| formula | space group | functional | result |
|---|---|---|---|
| orthorhombic CaGa | Cmcm | r2SCAN | electric field gradient V_zz at Ca 0.99 ×10²¹ V/m²; EFG asymmetry parameter η at the Ca site 0.25; unsigned quadrupole coupling constant (QCC) of Ca 0.976 MHz; highest nuclear quadrupole resonance frequency of calcium 0.208 MHz; electric field gradient V_zz at Ga 6.55 ×10²¹ V/m²; EFG asymmetry parameter η at the Ga site 0.06 |
| V8Ga2C3N3 | P-3m1 | r2SCAN | electric field gradient V_zz at Ga -13.7 ×10²¹ V/m²; EFG asymmetry parameter η at the Ga site 0.05; unsigned quadrupole coupling constant (QCC) of Ga 56.8 MHz; highest nuclear quadrupole resonance frequency of gallium 28.4 MHz |
| monoclinic LaCe2Ge | P21/m | r2SCAN | electric field gradient V_zz at La 5.90 ×10²¹ V/m²; EFG asymmetry parameter η at the La site 0.02; unsigned quadrupole coupling constant (QCC) of La 29.4 MHz; highest nuclear quadrupole resonance frequency of lanthanum 6.30 MHz; electric field gradient V_zz at Ge 1.68 ×10²¹ V/m²; EFG asymmetry parameter η at the Ge site 0.19 |
| hexagonal Hf6Zr2Fe | P-62m | r2SCAN | electric field gradient V_zz at Zr -0.85 ×10²¹ V/m²; EFG asymmetry parameter η at the Zr site 0.06; unsigned quadrupole coupling constant (QCC) of Zr 3.62 MHz; highest nuclear quadrupole resonance frequency of zirconium 1.08 MHz; electric field gradient V_zz at Fe 7.03 ×10²¹ V/m²; EFG asymmetry parameter η at the Fe site 0.00 |
| orthorhombic AgBiSBr2 | Cmcm | r²SCAN+rVV10 | electric field gradient V_zz at Ag -12.2 ×10²¹ V/m²; EFG asymmetry parameter η at the Ag site 0.19; electric field gradient V_zz at Bi 36.2 ×10²¹ V/m²; EFG asymmetry parameter η at the Bi site 0.25; unsigned quadrupole coupling constant (QCC) of Bi 369 MHz; highest nuclear quadrupole resonance frequency of bismuth 61.2 MHz |
| monoclinic Ba4Au2N | P21/m | r2SCAN | electric field gradient V_zz at N 0.48 ×10²¹ V/m²; EFG asymmetry parameter η at the N site 0.57; unsigned quadrupole coupling constant (QCC) of N 0.235 MHz; highest nuclear quadrupole resonance frequency of nitrogen 0.210 MHz |
| tetragonal Ba2Au3InSb4 | P-4m2 | r²SCAN+rVV10 | electric field gradient V_zz at Ba -1.26 ×10²¹ V/m²; EFG asymmetry parameter η at the Ba site 0.04; unsigned quadrupole coupling constant (QCC) of Ba 7.18 MHz; highest nuclear quadrupole resonance frequency of barium 3.59 MHz; electric field gradient V_zz at In -9.27 ×10²¹ V/m²; EFG asymmetry parameter η at the In site 0.00 |
| triclinic Bi6ScNb3O18 | P1 | r2SCAN | electric field gradient V_zz at Sc 2.22 ×10²¹ V/m²; EFG asymmetry parameter η at the Sc site 0.79; unsigned quadrupole coupling constant (QCC) of Sc 11.8 MHz; highest nuclear quadrupole resonance frequency of scandium 2.36 MHz |
| Sc2TeSe | P63/mmc | r2SCAN | electric field gradient V_zz at Se -1.04 ×10²¹ V/m²; EFG asymmetry parameter η at the Se site 0.00 |
| orthorhombic Pt5Zn2Al | Pbam | r2SCAN | electric field gradient V_zz at Zn 1.70 ×10²¹ V/m²; EFG asymmetry parameter η at the Zn site 0.08; unsigned quadrupole coupling constant (QCC) of Zn 5.02 MHz; highest nuclear quadrupole resonance frequency of zinc 1.50 MHz; electric field gradient V_zz at Al 1.98 ×10²¹ V/m²; EFG asymmetry parameter η at the Al site 0.44 |
| rhombohedral ordered Na0.5Li0.5SnI3 | R3 | r²SCAN+rVV10 | electric field gradient V_zz at Na 0.035 ×10²¹ V/m²; EFG asymmetry parameter η at the Na site 0.00; unsigned quadrupole coupling constant (QCC) of Na 0.088 MHz; highest nuclear quadrupole resonance frequency of sodium 0.044 MHz; electric field gradient V_zz at Li 0.00 ×10²¹ V/m² |
| orthorhombic Zr6GaC4 | Cmcm | r2SCAN | electric field gradient V_zz at Ga 4.01 ×10²¹ V/m²; EFG asymmetry parameter η at the Ga site 0.13; unsigned quadrupole coupling constant (QCC) of Ga 16.6 MHz; highest nuclear quadrupole resonance frequency of gallium 8.32 MHz |
| cubic cerium dialuminide | Fd-3m | r2SCAN | electric field gradient V_zz at Al 1.42 ×10²¹ V/m²; EFG asymmetry parameter η at the Al site 0.09; unsigned quadrupole coupling constant (QCC) of Al 5.03 MHz; highest nuclear quadrupole resonance frequency of aluminum 1.51 MHz |
| cubic Fe15Co | Pm-3m | r2SCAN | electric field gradient V_zz at Co 0.00 ×10²¹ V/m² |
| BaMg5Pd2 | Immm | r2SCAN | electric field gradient V_zz at Ba 6.71 ×10²¹ V/m²; EFG asymmetry parameter η at the Ba site 0.71; unsigned quadrupole coupling constant (QCC) of Ba 38.3 MHz; highest nuclear quadrupole resonance frequency of barium 20.7 MHz; electric field gradient V_zz at Pd -3.06 ×10²¹ V/m²; EFG asymmetry parameter η at the Pd site 0.51 |
| NbFe2Ni9 | P4/mmm | r2SCAN | electric field gradient V_zz at Nb 0.89 ×10²¹ V/m²; EFG asymmetry parameter η at the Nb site 0.00; unsigned quadrupole coupling constant (QCC) of Nb 6.92 MHz; highest nuclear quadrupole resonance frequency of niobium 1.15 MHz; electric field gradient V_zz at Fe -0.31 ×10²¹ V/m²; EFG asymmetry parameter η at the Fe site 0.00 |
| monoclinic Mg17CuZn11 | Cm | r2SCAN | electric field gradient V_zz at Cu -1.09 ×10²¹ V/m²; EFG asymmetry parameter η at the Cu site 0.17; unsigned quadrupole coupling constant (QCC) of Cu 5.81 MHz; highest nuclear quadrupole resonance frequency of copper 2.92 MHz |
| cubic Ti4ON3 | Pm-3m | r2SCAN | electric field gradient V_zz at O 0.00 ×10²¹ V/m²; electric field gradient V_zz at N -0.04 ×10²¹ V/m² |
| monoclinic CuCrHfS4 | P2/m | r2SCAN | electric field gradient V_zz at Cr -1.13 ×10²¹ V/m²; EFG asymmetry parameter η at the Cr site 0.97; unsigned quadrupole coupling constant (QCC) of Cr 4.11 MHz; highest nuclear quadrupole resonance frequency of chromium 2.36 MHz; electric field gradient V_zz at Hf -3.66 ×10²¹ V/m²; EFG asymmetry parameter η at the Hf site 0.10 |
| TlIrF6 | R-3 | r2SCAN | electric field gradient V_zz at Tl 2.71 ×10²¹ V/m²; EFG asymmetry parameter η at the Tl site 0.98; electric field gradient V_zz at F 17.8 ×10²¹ V/m²; EFG asymmetry parameter η at the F site 0.48 |
| BaCuO2 | Cmcm | r2SCAN | electric field gradient V_zz at Ba -8.51 ×10²¹ V/m²; EFG asymmetry parameter η at the Ba site 0.91; unsigned quadrupole coupling constant (QCC) of Ba 48.6 MHz; highest nuclear quadrupole resonance frequency of barium 27.5 MHz; electric field gradient V_zz at Cu 3.67 ×10²¹ V/m²; EFG asymmetry parameter η at the Cu site 0.98 |
| Au2TiSn | P4/mmm | r2SCAN | electric field gradient V_zz at Ti -0.30 ×10²¹ V/m²; EFG asymmetry parameter η at the Ti site 0.00; unsigned quadrupole coupling constant (QCC) of Ti 1.78 MHz; highest nuclear quadrupole resonance frequency of titanium 0.382 MHz; electric field gradient V_zz at Sn 24.0 ×10²¹ V/m²; EFG asymmetry parameter η at the Sn site 0.00 |
| tetragonal La2RhPd3Si4 | P-4m2 | r2SCAN | electric field gradient V_zz at La 3.23 ×10²¹ V/m²; EFG asymmetry parameter η at the La site 0.52; unsigned quadrupole coupling constant (QCC) of La 16.1 MHz; highest nuclear quadrupole resonance frequency of lanthanum 3.35 MHz; electric field gradient V_zz at Rh -3.71 ×10²¹ V/m²; EFG asymmetry parameter η at the Rh site 0.00 |
| monoclinic C6H9BrINO | P21/c | r²SCAN+rVV10 | electric field gradient V_zz at O -14.1 ×10²¹ V/m²; EFG asymmetry parameter η at the O site 0.76; unsigned quadrupole coupling constant (QCC) of O 8.75 MHz; highest nuclear quadrupole resonance frequency of oxygen 2.41 MHz; electric field gradient V_zz at N 2.75 ×10²¹ V/m²; EFG asymmetry parameter η at the N site 0.73 |